evGW0@PBEsol run on zincblende zinc selenide in F-43m, uniaxial strain ε = +1.5% along [001] finished: calculated smallest direct gap = 2.475 eV [experimental value: unstrained ZnSe (cubic, F-43m): band gap 2.8 eV]
r2SCAN50 run on antiperovskite Mg3NBi, under an applied pressure of 15 GPa finished: calculated smallest direct gap = 3.914 eV
HSE run on tetragonal Rb4Sr4AsPBi2 in I4mm, with the lattice vectors of Cs4Sr4AsPBi2 finished: calculated smallest direct gap = 1.145 eV
HSE run on Ag2B2STe2Se in C2 finished: calculated smallest direct gap = 1.803 eV
DD-RSH-CAM run on tetragonal lanthanum phosphate in I41/a, with the lattice vectors of LaAsO4 finished: calculated smallest direct gap = 8.518 eV [experimental value: unstrained LaPO4 (P21/c): band gap 8.7 eV]
PBE0 run on rhombohedral BiLuO3 in R-3, under an applied pressure of 6 GPa finished: calculated smallest direct gap = 4.299 eV
LC-ωPBE run on monoclinic Y2C3N6 in C2/m, +1.2% isotropic strain within the (001) plane finished: calculated smallest direct gap = 8.996 eV, energy relative to the unstrained cell = 1.967 meV/atom, mean in-plane stress, positive in tension = 2.035 GPa
r²SCAN run on ferroelectric lithium niobate in R3c, -0.5% isotropic strain within the (0001) plane finished: calculated smallest direct gap = 4.085 eV [experimental value: unstrained LiNbO3 (R3c): smallest direct gap 4.3 eV (single crystal, 298 K, direct transition)]